{"formula": "ScMg2Rh4In", "sg": "P4/mmm", "xc": "r2SCAN", "elastic shear modulus [GPa]": 72.3, "Young's modulus [GPa]": 186, "Poisson ratio": 0.29, "crystallographic density D_x [g/cm^3]": 8.27, "inverse volume compressibility [GPa]": 147, "universal anisotropy index A^U": 0.07}
{"formula": "Nb2MoRu", "sg": "P4/mmm", "xc": "r2SCAN", "volume [Å3/atom]": 16.2}